Computed values

At the HSE06 with spin–orbit coupling level, hole carriers in zircon-type hafnium orthosilicate shows a thermoelectric power at 600 K and a carrier density of 1e+18 cm⁻³ of 753 μV/K, a thermoelectric power at 600 K and a carrier density of 1e+19 cm⁻³ of 555 μV/K, a thermoelectric power at 600 K and a carrier density of 1e+20 cm⁻³ of 360 μV/K and a thermoelectric power at 600 K and a carrier density of 1e+21 cm⁻³ of 189 μV/K.
According to r²SCAN+U, TiVO4 (Cm) has an rms displacement of O along the a axis at 298 K of 0.077 Å, an rms displacement of O along the b axis at 298 K of 0.085 Å and a root mean square atomic displacement (O, ∥ c, 298 K) of 0.084 Å.
According to r²SCAN, benitoite-type barium zirconium silicate (600 K) has a phonon frequency at which cumulative κ_lat reaches 50% of the total of 52 1/cm and a phonon frequency at which cumulative κ_lat reaches 90% of the total of 355 1/cm.
According to r²SCAN with spin–orbit coupling, n-type carriers in Sr2CaP4 (No. 43) (remark: The undoped crystal's own electrons and holes change the coefficient by 10 μV/K or more up to 10¹⁸ per cm³ at 900 K, and the second set's often at heavier doping and lower temperature too. Those values hang on the gap, and on giving electrons and holes the same relaxation time. r2SCAN usually makes a gap too narrow. HSE06 gives these bands a gap of 1.50 eV) has a thermoelectric power at 600 K and a carrier density of 1e+18 cm⁻³ of -633 μV/K, a thermoelectric power at 600 K and a carrier density of 1e+19 cm⁻³ of -436 μV/K, a thermoelectric power at 600 K and a carrier density of 1e+20 cm⁻³ of -248 μV/K and a thermoelectric power at 600 K and a carrier density of 1e+21 cm⁻³ of -94 μV/K.
According to HSE06 with spin–orbit coupling, electrons in Ga3AsSe3 (Cm) has a peak τ-scaled power factor σS²/τ at 300 K under the constraint abs(S) ≥ 100 μV K⁻¹ of 1.5 ×10¹⁰ W/(m K² s) and a peak τ-scaled power factor σS²/τ at 600 K under the constraint abs(S) ≥ 100 μV K⁻¹ of 13 ×10¹⁰ W/(m K² s).
At the r²SCAN+U+rVV10 level, K3Mn2Cl7 (No. 139) (remark: has imaginary modes) shows a largest imaginary phonon frequency of -47 1/cm, an ω_max of 310 1/cm and a highest longitudinal-optic mode frequency at the Brillouin zone centre of 308 1/cm.
According to r²SCAN, Ca2MgAsP (No. 36) has an rms displacement of As along the a axis at 298 K of 0.085 Å, an rms displacement of As along the b axis at 298 K of 0.092 Å, a root mean square atomic displacement (As, ∥ c, 298 K) of 0.087 Å, an rms displacement of P along the a axis at 298 K of 0.079 Å, an rms displacement of P along the b axis at 298 K of 0.093 Å and a root mean square atomic displacement (P, ∥ c, 298 K) of 0.110 Å.
At the r²SCAN level, Ba4InTaO8 (Cmmm) (remark: without LO-TO splitting) shows a highest Γ-point phonon frequency of 790 1/cm.